DFT results

Formula	Symmetry	System	Theory	Remark	Result
C40 VSi2	P6422	gap: HSE06, wavelength: 365, period: 100, width: 30, height: 150	an index that was given by hand	with an index that was given by hand	wire-grid PER at 365 nm 30.4 dB; TM transmittance of the wire-grid polarizer at 365 nm 67 %; film refractive index at 365 nm 2.29; extinction coefficient κ of the film at a wavelength of 365 nm 3.04
Ba3Cu4As4	Immm	-	Meep, on r2SCAN	-	wire-grid PER at 365 nm 29.6 dB; TM transmittance of the wire-grid polarizer at 365 nm 65 %
RbCr3S5	C2/m	gap: own, wavelength: 365, period: 100, width: 30, height: 150	Meep, on r2SCAN	-	wire-grid PER at 365 nm 17.8 dB; TM transmittance of the wire-grid polarizer at 365 nm 70 %
F6 Mn1 Sn1	R-3	-	Meep, on r2SCAN with the gap of HSE06	-	wire-grid PER at 365 nm 0.0 dB; TM transmittance of the wire-grid polarizer at 365 nm 97 %
Hf3CuSi3	C2/m	gap: HSE06, wavelength: 365, period: 100, width: 30, height: 150	an index that was given by hand	with an index that was given by hand	wire-grid PER at 365 nm 29.0 dB; film refractive index at 365 nm 2.27; extinction coefficient κ of the film at a wavelength of 365 nm 2.86
Ti6ON2	Pnnm	-	Meep, on r2SCAN	-	wire-grid PER at 365 nm 25.2 dB; TM transmittance of the wire-grid polarizer at 365 nm 65 %
Hf3ZrN	C2/m	-	Meep, on r2SCAN	-	wire-grid PER at 365 nm 25.5 dB; TM transmittance of the wire-grid polarizer at 365 nm 65 %
Cu1 Mn1 O4 V1	Cmcm	-	Meep, on r2SCAN+U with the gap of HSE06	-	wire-grid PER at 365 nm 10.1 dB; TM transmittance of the wire-grid polarizer at 365 nm 78 %
Ag1 Cu1 Se3	C2/c	-	Meep, on r2SCAN	-	wire-grid PER at 365 nm 15.4 dB; TM transmittance of the wire-grid polarizer at 365 nm 70 %
pentamagnesium digallide	Ibam	-	Meep, on r2SCAN	-	wire-grid PER at 365 nm 28.1 dB; TM transmittance of the wire-grid polarizer at 365 nm 80 %
B5 Os3 Y2	C2	-	Meep, on r2SCAN	-	wire-grid PER at 365 nm 32.2 dB; TM transmittance of the wire-grid polarizer at 365 nm 64 %
Fe21 O23	P1	-	Meep, on r2SCAN+U with the gap of HSE06	-	wire-grid PER at 365 nm 3.6 dB; TM transmittance of the wire-grid polarizer at 365 nm 89 %
Ag4 Ga4 Sr3	Immm	-	Meep, on r2SCAN	-	wire-grid PER at 365 nm 10.4 dB; TM transmittance of the wire-grid polarizer at 365 nm 55 %
Cs1 Hg1 In6	R-3m	-	Meep, on r2SCAN	-	wire-grid PER at 365 nm 26.0 dB; TM transmittance of the wire-grid polarizer at 365 nm 72 %
Ca3 Co4 Ge4	I-43m	-	Meep, on r2SCAN	-	wire-grid PER at 365 nm 23.6 dB; TM transmittance of the wire-grid polarizer at 365 nm 65 %
Lu2AgHg	Fm-3m	gap: HSE06, wavelength: 365, period: 100, width: 30, height: 150	Meep, on PBEsol	-	wire-grid PER at 365 nm 22.7 dB; TM transmittance of the wire-grid polarizer at 365 nm 65 %
B6 Ca1 Ta2	Immm	-	Meep, on r2SCAN	-	wire-grid PER at 365 nm 24.3 dB; TM transmittance of the wire-grid polarizer at 365 nm 66 %
Ru2VSi	Fm-3m	-	Meep, on r2SCAN	-	wire-grid PER at 365 nm 46.6 dB; TM transmittance of the wire-grid polarizer at 365 nm 60 %
Cu1 Gd1 Mg2	Cmcm	-	Meep, on r2SCAN	-	wire-grid PER at 365 nm 17.2 dB; TM transmittance of the wire-grid polarizer at 365 nm 62 %
Co2 Cu1 Ni4	I4/mmm	-	Meep, on r2SCAN	-	wire-grid PER at 365 nm 26.9 dB; TM transmittance of the wire-grid polarizer at 365 nm 71 %
CrMnSi2	P21	gap: HSE06, wavelength: 365, period: 100, width: 30, height: 150	an index that was given by hand	with an index that was given by hand	wire-grid PER at 365 nm 27.8 dB; TM transmittance of the wire-grid polarizer at 365 nm 67 %; film refractive index at 365 nm 2.09; extinction coefficient κ of the film at a wavelength of 365 nm 2.90
C4 Nb4 Sc1	I4/m	-	Meep, on r2SCAN	-	wire-grid PER at 365 nm 25.1 dB; TM transmittance of the wire-grid polarizer at 365 nm 66 %
Sc2BiTe	R-3m	gap: HSE06, wavelength: 365, period: 100, width: 30, height: 150	an index that was given by hand	with an index that was given by hand	wire-grid PER at 365 nm 32.3 dB; TM transmittance of the wire-grid polarizer at 365 nm 66 %; film refractive index at 365 nm 2.65; extinction coefficient κ of the film at a wavelength of 365 nm 2.83
Al1 Ho2 S1	R-3m	-	Meep, on r2SCAN+rVV10	-	wire-grid PER at 365 nm 19.1 dB; TM transmittance of the wire-grid polarizer at 365 nm 64 %
1T-titanium diselenide	P-3m1	-	Meep, on r2SCAN+rVV10	-	wire-grid PER at 365 nm 25.7 dB; TM transmittance of the wire-grid polarizer at 365 nm 67 %
fcc copper	-	-	Meep, on r2SCAN	-	wire-grid PER at 365 nm 18.3 dB; TM transmittance of the wire-grid polarizer at 365 nm 63 %
Ca3Ni4Ga4	I-43m	-	Meep, on r2SCAN	-	wire-grid PER at 365 nm 20.5 dB; TM transmittance of the wire-grid polarizer at 365 nm 64 %
Bi3V16O32	P1	-	Meep, on r2SCAN+U with the gap of HSE06	-	wire-grid PER at 365 nm 6.3 dB; TM transmittance of the wire-grid polarizer at 365 nm 78 %
Al7 Ca3 Cu2	R-3m	-	Meep, on r2SCAN	-	wire-grid PER at 365 nm 28.0 dB; TM transmittance of the wire-grid polarizer at 365 nm 69 %
Dy5 P4 S1	I4/m	-	Meep, on r2SCAN	-	wire-grid PER at 365 nm 20.7 dB; TM transmittance of the wire-grid polarizer at 365 nm 69 %
Fe1 Ga4 Rh5	P4/mmm	-	Meep, on r2SCAN	-	wire-grid PER at 365 nm 30.7 dB; TM transmittance of the wire-grid polarizer at 365 nm 66 %
B1 S3 Y4	Cmmm	-	Meep, on r2SCAN	-	wire-grid PER at 365 nm 10.5 dB; TM transmittance of the wire-grid polarizer at 365 nm 71 %